Calculated properties

compound	symmetry	system	method	remark	result
Fe₃Pt₄Ni₂	C2/m, No. 12	-	HSE12s	-	magnetic moment per atom 1.52 μB/atom
TaNbCl6Br2	C2	-	HSE06+D3	-	VRH shear modulus G 6.42 GPa; Young's modulus E in the Hill approximation 16.47 GPa; mixing energy relative to NbCl₃Br and TaCl₃Br in the C2/m structure -3.998 meV per atom; Hill-averaged Poisson ratio 0.283
Ag₆Cu	R3̄m, No. 166	(112̄0) facet, 5.7 Å slab	HSE06 hybrid DFT	-	electron work function 4.03 eV
Au₆AgBi₅In₄	Fmmm, No. 69	-	HISS	doubtful: the cell and its end members may not have kept one structure	mixing energy relative to Au₃Ag₃In₂ and Au₃Bi₃In₂ in the Pmmm structure 22.49 meV per atom
Al2AsSb	Pm	-	MACE-MPA-0 (machine-learned potential)	-	VRH shear modulus G 27.24 GPa; Young's modulus E in the Hill approximation 71.07 GPa; Hill-averaged Poisson ratio 0.304; hardness (Vickers, empirical estimate) 4.113 GPa
Sc3MnCu2Pb3	Amm2	-	PBEsol+DMFT	-	highest long-lived on-site d-electron moment in the paramagnetic (PM) phase 3.572 μ_B; largest unscreened (instantaneous) d-shell local moment 3.683 μ_B
Hf₃Zr₃NbN₇	Cm, No. 8	substitutional Cl impurity at the N site (site 5 of 7), 1 of 21 replaced	r2SCAN meta-GGA	doubtful: the cell may not be fully relaxed	density of states N(E) averaged over approximately E_F ± 0.4 eV 0.338 states/eV per atom
cation-ordered orthorhombic zinc titanium nitride	-	substitutional vanadium impurity at the Ti site, 1 of 8 replaced	vdW-DF-cx	doubtful: it includes the strain energy of another functional's geometry	substitution energy 1.95 eV
Zr5CuSb3	P63/mcm	neutral Cu vacancy, 36-atom cell, from the pure elements	r2SCAN meta-GGA	-	E_f 0.87 eV
Nb₁₃W₃	Amm2, No. 38	neutral Nb-site vacancy (site 7 of 7), 32-atom supercell	HISS	-	density of states N(E) averaged over approximately E_F ± 0.4 eV 0.909 states/eV per atom
Fr₂MoCl₆	Fm3̄m, No. 225	-	r2SCAN+D3(BJ)	-	density of states N(E) averaged over approximately E_F ± 0.4 eV 0.444 states/eV per atom; spin polarization near the Fermi level 100 %; largest atomic spin magnetic moment 1.563 μ_B
Ca₆GaAl	I4/mmm, No. 139	-	r2SCAN meta-GGA	-	density of states N(E) averaged over approximately E_F ± 0.2 eV 0.696 states/eV per atom
Mn3B2O6	Pnnm	S substituting for O (site 1 of 2), 1 in 24	r2SCAN+rVV10	not the ground state	substitution energy 3.87 eV
NiAu₅In₄	C2/m, No. 12	(110) facet, 11.8 Å slab	HSE06 hybrid DFT	-	electron work function 4.24 eV
ScHfZn₂	Fm3̄m, No. 225	(110) facet, 9.3 Å slab	DFT-LDA	doubtful: it includes the strain energy of another functional's geometry	E_surf 2.00 J m-2
In7GaSe6S2	P3m1	Pb substituting for In (site 2 of 7), 1 in 21	mTASK	-	net μ_spin per cell 1 μ_B; largest atomic spin magnetic moment 0.190 μ_B